Calculated properties

* CaPdIn4 (Cmcm): HSE03 calculated band gap 0.0 eV
* (001) K4InBr5 surface (I4/m, tetragonal), 9.8 Å thick: MS-B86bl calculated band gap 3.5 eV
* CrCoPt2 (P4/mmm): DFT-LDA (remark: doubtful) calculated band gap 0.0 eV
* SnTeS4 (P2/m, monoclinic): HSE06+D3 calculated band gap 1.3 eV